Computed values

compound, space group, theory, remark, E_f [eV atom⁻¹]
GdAgS2, R-3m, DFT-HSE06, -, -1.44
CoPt5Si3, I-4m2, rev-vdW-DF2, doubtful: it includes the strain energy of another functional's geometry, -0.62
monoclinic Sr₅N₂Se₂, C2/m, DFT-HSE06, -, -1.22
Hf2Sn3S10, C2/m, rev-vdW-DF2, -, -0.95
Rh5Fe, P4/mmm, DFT-PBEsol, -, 0.00
tetragonal SrAu₄Bi₄, I4/m, DFT-r2SCAN, -, -0.25
cubic MnSi₂, Fm-3m, DFT (LDA), doubtful, -0.12
Sc4CuAuAg6, I4mm, PET-OMat-S (machine-learned potential), -, -0.37
orthorhombic YAg₄Ga, Cmmm, DFT-HSE06, doubtful: it includes the strain energy of another functional's geometry, -0.21
monoclinic TiTa₂VS₈, P2/m, DFT (LDA), doubtful, -1.36
CoNi2In3, P-3m1, r²SCAN+rVV10, -, -0.05
LaIrPd, Imma, DFT-HSE06, -, -0.80
tetragonal Pb₂Cu₂CoO₂S₂, I4/mmm, DFT-r2SCAN, doubtful: it includes the strain energy of another functional's geometry, -0.65
hexagonal CaMgGe, P-62m, SOGGA11, -, -0.75
tetragonal YLi₂Ga₂, I4/mmm, PET-OMat-S (machine-learned potential), -, -0.32
monoclinic W₅Te₈, C2/m, PET-MAD-S 1.6 (machine-learned potential), -, 0.08